PET-MAD-S 1.6 (machine-learned potential) run on Pd4Ag5 (#12), +1.5% equibiaxial strain in (001), other strain components zero finished: E(ε) − E(0) = 5.430 meV/atom, half-trace of the in-plane stress tensor (compression negative) = 3.332 GPa
r2SCAN run on BiSbO2Se (#65), (001) plane strained biaxially by -2.25% finished: E(ε) − E(0) = 11.58 meV/atom, half-trace of the in-plane stress tensor (compression negative) = -4.649 GPa